{"compound": "elemental silicon", "system": "As–Zn complex (As_Si–Zn_Si), in its lowest form at each charge", "method": "HSE06 hybrid DFT", "charge-state -1 relaxation volume, Fermi level pinned to the valence band edge [Å³]": 4.2, "Ω_rel for q = -1 with EF at the conduction-band minimum [Å³]": 7.0, "slope of defect formation energy vs. (001) biaxial tensile strain, charge state -1, Fermi level at VBM [meV/%]": -32, "strain derivative of the defect formation energy for uniaxial stress along [110] (tensile strain positive), charge state -1, EF at the VBM, minimum over defect orientations [meV/%]": -17, "upper limit over orientations of the formation energy vs. tensile strain slope, uniaxial stress along [110], charge -1, Fermi energy at the valence band edge [meV/%]": -14}
{"compound": "m-zirconium(IV) oxide", "system": "H at an interstitial site, in the lowest form on its migration path", "method": "HSE06 hybrid DFT", "remark": "not checked against measurements", "charge-state -1 relaxation volume, Fermi level pinned to the valence band edge [Å³]": 2.7, "Ω_rel for q = -1 with EF at the conduction-band minimum [Å³]": 3.3}
{"compound": "Si2N2O", "space_group": "Cmc21", "system": "O on N's site next to interstitial H, in its lowest form at each charge", "method": "HSE06 hybrid DFT", "remark": "not checked against measurements", "defect relaxation volume for q = 0 [Å³]": 4.0, "formation energy sensitivity to equibiaxial tensile strain in the (001) plane for the defect with charge 0, ∂E_form/∂ε [meV/%]": -98, "∂E_form/∂ε for [100] uniaxial loading with free lateral relaxation, tensile strain positive, charge 0 [meV/%]": -2}
{"compound": "α-quartz silicon(IV) oxide", "space_group": "P3₂21, #154", "system": "B–vacancy complex (B_Si–V_O), in its lowest form at each charge", "method": "HSE06 hybrid DFT", "remark": "not checked against measurements", "charge-state +1 relaxation volume, Fermi level pinned to the valence band edge [Å³]": -12.6, "Ω_rel for q = +1 with EF at the conduction-band minimum [Å³]": 4.2, "slope of defect formation energy vs. (001) biaxial tensile strain, charge state +1, Fermi level at VBM [meV/%]": 35, "strain derivative of the defect formation energy for uniaxial stress along [100] (tensile strain positive), charge state +1, EF at the VBM, minimum over defect orientations [meV/%]": -16, "upper limit over orientations of the formation energy vs. tensile strain slope, uniaxial stress along [100], charge +1, Fermi energy at the valence band edge [meV/%]": 72}
{"compound": "Al5W", "space_group": "P6322", "system": "W vacancy", "method": "r2SCAN meta-GGA", "relaxation volume V_rel calculated with a supercell of 216 lattice sites [Å³]": 1.6}
{"compound": "hafnium zirconate", "space_group": "Pc, #7", "system": "Au at an interstitial site, an ordered alloy, in the lowest form on its migration path", "method": "GGA-PBEsol", "remark": "depends on the cell's size; a rival form or path lies close; not checked against measurements", "charge-state +3 relaxation volume, Fermi level pinned to the valence band edge [Å³]": 22.1, "Ω_rel for q = +3 with EF at the conduction-band minimum [Å³]": 28.8}
{"compound": "zincblende SiGe", "space_group": "F4̄3m, #216", "system": "S at an interstitial site, an ordered alloy, in the lowest form on its migration path", "method": "HSE06 hybrid DFT", "remark": "a rival form or path lies close; not checked against measurements", "defect relaxation volume for q = 0 [Å³]": 20.9}
{"compound": "β-gallium sesquioxide", "system": "Zn–vacancy complex (Zn_Ga–V_Ga), in the lowest form on its migration path", "method": "r2SCAN meta-GGA", "remark": "the pair may not be bound; a rival form or path lies close; an unsure charge correction; not checked against measurements", "charge-state -4 relaxation volume, Fermi level pinned to the valence band edge [Å³]": 8.9, "Ω_rel for q = -4 with EF at the conduction-band minimum [Å³]": -20.0}